Computed values

bixbyite In2O3 in Ia-3, Mg on In's site, charge +1, spin 1, on the In site with 6 O at a mean 2.19 Å, about C1 symmetry, nucleus: In with 5 O at 2.08 to 2.20 Å, 2.53 Å from the atom with the most spin
functional: PBEsol on HSE06 geometries
remark: a lower, rearranged state exists; the isotropic part lacks core polarization
isotropic hyperfine coupling constant a_iso for ¹¹⁵In: -78.7 MHz
b(¹¹⁵In) (A∥ = a + 2b): 1.03 MHz

InGaZnO4 in P2/m, vacancy of Zn, Ga and Zn ordered in rows, charge +1, spin 1/2, about C1 symmetry, nucleus: In with 6 O at 2.09 to 2.37 Å, 2.37 Å from the atom with the most spin
functional: PBEsol on HSE06 geometries
remark: the state is in doubt; the isotropic part lacks core polarization
isotropic hyperfine coupling constant a_iso for ¹¹⁵In: -25.5 MHz
b(¹¹⁵In) (A∥ = a + 2b): 7.45 MHz